Computed values

r²SCAN gives the (311) surface of Zr3Al3N (space group Fd-3m) a surface energy per unit area of 1.9 J m⁻².
r²SCAN predicts that a (031)-oriented surface of InGd2SbO7 (space group Imma, #74) (remark: may be polar) has a surface energy per unit area of 1.4 J m⁻².
r²SCAN+rVV10 predicts that the (10-2) surface of TlTeS (space group P21) has a surface energy per unit area of 0.2 J m⁻².
r²SCAN+rVV10 predicts that the (100) surface of YAlO3 (space group Pnma) has a surface energy per unit area of 1.9 J m⁻².
r²SCAN+rVV10 gives a (010)-oriented surface of SrB4O7 (space group Pmn21, #31) a surface energy per unit area of 1.1 J m⁻².
r²SCAN predicts that a (201)-oriented surface of MnBi2Se4 (space group C2/m, #12) has a surface energy per unit area of 0.3 J m⁻².
r²SCAN+rVV10 predicts that a (110)-oriented surface of ordered In0.75Ga0.25As (space group P-43m, #215) has a surface energy per unit area of 0.5 J m⁻².
r²SCAN gives a (101)-oriented surface of GaAsO4 (space group C2221, #20) a surface energy per unit area of 0.8 J m⁻².
r²SCAN predicts that a (510)-oriented surface of AlCdAgTe3 (space group C2221, #20) (remark: perhaps lowered by a distortion) has a surface energy per unit area of 0.3 J m⁻².
r²SCAN+rVV10 predicts that a (112)-oriented surface of In2CuAsTe2 (space group Imm2, #44) has a surface energy per unit area of 0.5 J m⁻².
r²SCAN+rVV10 gives the (001) surface of LaAl (space group Cmcm) a surface energy per unit area of 1.2 J m⁻².
r²SCAN predicts that the (110) surface of Sr3Sn5 (space group Cmcm) has a surface energy per unit area of 0.5 J m⁻².
r²SCAN gives a (10-1)-oriented surface of Al3Cu7Ca2 (space group P2/m, #10) a surface energy per unit area of 1.2 J m⁻².
r²SCAN predicts that a (010)-oriented surface of SnP4O12 (space group Pbcn, #60) has a surface energy per unit area of 0.8 J m⁻².
r²SCAN predicts that a (011)-oriented surface of SnAgON (space group Pmc21, #26) (remark: may be polar) has a surface energy per unit area of 0.7 J m⁻².
r²SCAN gives a (110)-oriented surface of CdAg2SiS4 (space group Pc, #7) a surface energy per unit area of 0.3 J m⁻².